Calculated properties

formula	symmetry	method	result
Hf2Zr3Ni2	C2/m	DFT-r2SCAN	Im ε_inter at ħω = 0.5 eV 66; Im ε_inter at ħω = 0.75 eV 49; Im ε_inter at ħω = 1 eV 43; Im ε_inter at ħω = 1.25 eV 33; Im ε_inter at ħω = 1.5 eV 32; Im ε_inter at ħω = 2 eV 23
Nb3C2As	P6_3/mmc	DFT-r2SCAN	Im ε_inter at ħω = 3 eV 12; Im ε_inter at ħω = 5 eV 9.4
Hf2Fe2Al	Cmmm	DFT-r2SCAN	Im ε_inter at ħω = 3 eV 16; Im ε_inter at ħω = 5 eV 8.7
IrZnGe2	Cmcm	DFT-r2SCAN	Im ε_inter at ħω = 3 eV 18; Im ε_inter at ħω = 5 eV 13
Li2Au5Cd	I4/mmm	DFT-r2SCAN	Im ε_inter at ħω = 3 eV 6.5; Im ε_inter at ħω = 5 eV 4.3
ScMgGa2	Cmcm	DFT-r2SCAN	Im ε_inter at ħω = 3 eV 15; Im ε_inter at ħω = 5 eV 8.6
CoIr	C2/m	DFT-r2SCAN	Im ε_inter at ħω = 0.5 eV 56; Im ε_inter at ħω = 0.75 eV 44; Im ε_inter at ħω = 1 eV 41; Im ε_inter at ħω = 1.25 eV 49; Im ε_inter at ħω = 1.5 eV 50; Im ε_inter at ħω = 2 eV 37
ZrRh4Zn3	R-3m	DFT-r2SCAN	Im ε_inter at ħω = 3 eV 16; Im ε_inter at ħω = 5 eV 8.6
Hf8RhCu3	P4/mmm	DFT-r2SCAN	Im ε_inter at ħω = 0.5 eV 63; Im ε_inter at ħω = 0.75 eV 46; Im ε_inter at ħω = 1 eV 38; Im ε_inter at ħω = 1.25 eV 32; Im ε_inter at ħω = 1.5 eV 24; Im ε_inter at ħω = 2 eV 20
BaZn2Ga	Amm2	DFT-r2SCAN	Im ε_inter at ħω = 3 eV 14; Im ε_inter at ħω = 5 eV 4.5
LaCuAu4Al2	R-3m	DFT-r2SCAN	Im ε_inter at ħω = 0.5 eV 71; Im ε_inter at ħω = 0.75 eV 57; Im ε_inter at ħω = 1 eV 43; Im ε_inter at ħω = 1.25 eV 31; Im ε_inter at ħω = 1.5 eV 27; Im ε_inter at ħω = 2 eV 19
cobalt monosilicide	P2_1/c	DFT-r2SCAN	Im ε_inter at ħω = 3 eV 13; Im ε_inter at ħω = 5 eV 12
SrAgF6	R-3m	DFT-r2SCAN	Im ε_inter at ħω = 0.5 eV 9.5; Im ε_inter at ħω = 0.75 eV 0.07; Im ε_inter at ħω = 1 eV 0.00; Im ε_inter at ħω = 1.25 eV 0.00; Im ε_inter at ħω = 1.5 eV 0.01; Im ε_inter at ħω = 2 eV 0.63
Cs3Cu2CdBr9	P-3m1	r2SCAN+U+rVV10	Im ε_inter at ħω = 0.5 eV 14; Im ε_inter at ħω = 0.75 eV 9.4; Im ε_inter at ħω = 1 eV 2.7; Im ε_inter at ħω = 1.25 eV 1.9; Im ε_inter at ħω = 1.5 eV 1.5; Im ε_inter at ħω = 2 eV 0.57
PdAu8Zn2	C2/m	DFT-r2SCAN	Im ε_inter at ħω = 0.5 eV 73; Im ε_inter at ħω = 0.75 eV 36; Im ε_inter at ħω = 1 eV 19; Im ε_inter at ħω = 1.25 eV 9.6; Im ε_inter at ħω = 1.5 eV 7.3; Im ε_inter at ħω = 2 eV 8.4
RuIr2	I4/mmm	DFT-r2SCAN	Im ε_inter at ħω = 3 eV 20; Im ε_inter at ħω = 5 eV 5.8
EuPd3S4	Pm-3n	DFT-r2SCAN	Im ε_inter at ħω = 0.5 eV 7.7; Im ε_inter at ħω = 0.75 eV 6.3; Im ε_inter at ħω = 1 eV 7.0; Im ε_inter at ħω = 1.25 eV 12; Im ε_inter at ħω = 1.5 eV 9.4; Im ε_inter at ħω = 2 eV 15
Au5Al4	Immm	DFT-r2SCAN	Im ε_inter at ħω = 0.5 eV 72; Im ε_inter at ħω = 0.75 eV 53; Im ε_inter at ħω = 1 eV 49; Im ε_inter at ħω = 1.25 eV 46; Im ε_inter at ħω = 1.5 eV 44; Im ε_inter at ħω = 2 eV 29
Ta4Nb3Mn	P4/mmm	DFT-r2SCAN	Im ε_inter at ħω = 0.5 eV 86; Im ε_inter at ħω = 0.75 eV 33; Im ε_inter at ħω = 1 eV 22; Im ε_inter at ħω = 1.25 eV 23; Im ε_inter at ħω = 1.5 eV 23; Im ε_inter at ħω = 2 eV 20
Sc6Ag5In	Cmmm	DFT-r2SCAN	Im ε_inter at ħω = 0.5 eV 65; Im ε_inter at ħω = 0.75 eV 19; Im ε_inter at ħω = 1 eV 11; Im ε_inter at ħω = 1.25 eV 11; Im ε_inter at ħω = 1.5 eV 11; Im ε_inter at ħω = 2 eV 9.0
SrCu2Ga2	I4/mmm	DFT-r2SCAN	Im ε_inter at ħω = 3 eV 4.5; Im ε_inter at ħω = 5 eV 5.9
BaPt2Si2	C2/c	DFT-r2SCAN	Im ε_inter at ħω = 0.5 eV 24; Im ε_inter at ħω = 0.75 eV 15; Im ε_inter at ħω = 1 eV 20; Im ε_inter at ħω = 1.25 eV 25; Im ε_inter at ħω = 1.5 eV 20; Im ε_inter at ħω = 2 eV 15
Pd6Zn2Bi	C2/m	DFT-r2SCAN	Im ε_inter at ħω = 0.5 eV 80; Im ε_inter at ħω = 0.75 eV 59; Im ε_inter at ħω = 1 eV 42; Im ε_inter at ħω = 1.25 eV 34; Im ε_inter at ħω = 1.5 eV 30; Im ε_inter at ħω = 2 eV 19
ordered Hf0.5Zr0.5Al	P4/mmm	DFT-r2SCAN	Im ε_inter at ħω = 3 eV 14; Im ε_inter at ħω = 5 eV 9.9
SrPdZn2	R3m	DFT-r2SCAN	Im ε_inter at ħω = 0.5 eV 79; Im ε_inter at ħω = 0.75 eV 34; Im ε_inter at ħω = 1 eV 28; Im ε_inter at ħω = 1.25 eV 15; Im ε_inter at ħω = 1.5 eV 8.7; Im ε_inter at ħω = 2 eV 4.9
ScNi4Zn	F-43m	DFT-r2SCAN	Im ε_inter at ħω = 0.5 eV 79; Im ε_inter at ħω = 0.75 eV 76; Im ε_inter at ħω = 1 eV 44; Im ε_inter at ħω = 1.25 eV 44; Im ε_inter at ħω = 1.5 eV 37; Im ε_inter at ħω = 2 eV 15
CaZn13	Fm-3c	DFT-r2SCAN	Im ε_inter at ħω = 3 eV 21; Im ε_inter at ħω = 5 eV 3.6
Y2RhPtGa4	Amm2	DFT-r2SCAN	Im ε_inter at ħω = 0.5 eV 37; Im ε_inter at ħω = 0.75 eV 28; Im ε_inter at ħω = 1 eV 21; Im ε_inter at ħω = 1.25 eV 16; Im ε_inter at ħω = 1.5 eV 20; Im ε_inter at ħω = 2 eV 20
DyCu3Ga2	P6/mmm	DFT-r2SCAN	Im ε_inter at ħω = 0.5 eV 88; Im ε_inter at ħω = 0.75 eV 41; Im ε_inter at ħω = 1 eV 22; Im ε_inter at ħω = 1.25 eV 16; Im ε_inter at ħω = 1.5 eV 18; Im ε_inter at ħω = 2 eV 14
ScZnGa	P-6m2	DFT-r2SCAN	Im ε_inter at ħω = 3 eV 14; Im ε_inter at ħω = 5 eV 13
K4Pa3SnO12	Im-3m	DFT-r2SCAN	Im ε_inter at ħω = 0.5 eV 2.7; Im ε_inter at ħω = 0.75 eV 0.74; Im ε_inter at ħω = 1 eV 0.62; Im ε_inter at ħω = 1.25 eV 0.75; Im ε_inter at ħω = 1.5 eV 0.62; Im ε_inter at ħω = 2 eV 0.35
Ti8Sn2C3N3	P-3m1	DFT-r2SCAN	Im ε_inter at ħω = 3 eV 12; Im ε_inter at ħω = 5 eV 10